According to MS0, BaGaAlSe4 in P4/nbm, #125 has an effective mass of electrons of 0.34 m_e.
According to r2SCAN+rVV10, Ge2In2STe4 in P-3m1, #164 (on the lattice of Sn2In2STe4) has an average distance from each atom to its closest neighbor of 2.883 Å and a mean bond length between the Ge site and its 6 nearest neighbours of 2.905 Å.